DFT results

Within DFT (r2SCAN), monoclinic Al2Ga3InAs6(100) (space group C2, monoclinic) (12.1 Å film) is found to have an ionization potential of 5.34 eV.
Within OFR2, orthorhombic Rh8ZrSb2 (space group Immm, orthorhombic) is found to have a density of electronic states g(E) within roughly 0.4 eV on either side of the Fermi level of 0.802 states/eV per atom.
Substitutional P on the O site (next to 1 Zn) in orthorhombic ZnSr2O3 (space group Immm, orthorhombic) (1 in 15) was studied in BLYP+D3, where its calculated energy gap between occupied and unoccupied states equals 0.384 eV.
tetragonal Bi4Ag11MgSe16 (space group I-4m2, tetragonal) was studied in rev-vdW-DF2, where its density of electronic states g(E) within roughly 0.4 eV on either side of the Fermi level equals 0.565 states/eV per atom.
monoclinic AgOF(010) (space group C2/m, monoclinic) (9.6 Å film) was studied in DFT-PBEsol, where its CBM depth below vacuum equals 5.41 eV.
Within PET-OMat-S (machine-learned potential), orthorhombic PtSbSe(110) (space group Pmn2_1, orthorhombic) (9.6 Å film) is found to have a specific surface energy of 0.41 J m-2.
Within DFT (r2SCAN), Sn substituting for Co in TaCo2Al (space group Fm-3m) (1 in 16) is found to have a density of electronic states g(E) within roughly 0.4 eV on either side of the Fermi level of 0.176 states/eV per atom, a spin polarization near the Fermi level of 81.68 %, a cell spin magnetic moment of 17 μ_B and a largest atomic spin magnetic moment of 1.268 μ_B.
An atomically thin sheet of hexagonal In2SeS (space group P6_3mc, hexagonal) (2 layers) was studied in HISS, where its CBM depth below vacuum equals 4.19 eV.
Within DFT (r2SCAN), substitutional Pd on the Cu site in stannite HgCu2GeS4 (1 in 8) is found to have an a-axis lattice constant of 5.508 Å, a cell parameter along the c axis of 10.59 Å, a mean dopant–neighbour distance over the 4 closest atoms of 2.387 Å and an atomic volume change ΔΩ/Ω_0 of 0.959 %.
Mo3Al2C (space group P4132) was studied in optB86b-vdW, where its density of electronic states g(E) within roughly 0.4 eV on either side of the Fermi level equals 0.676 states/eV per atom.
Within DFT-PBEsol, a neutral N vacancy in Ca2PtAuN (space group P4/mmm) (30-atom cell, from the pure elements) is found to have an energy of formation of 1.48 eV.
Substitutional Ga on the Si site in hexagonal AuSrSi (space group P-6m2, hexagonal) (1 in 8) was studied in hybrid DFT (HSE06) (remark: doubtful: it includes the strain energy of another functional's geometry), where its ΔE_sub equals -0.01 eV.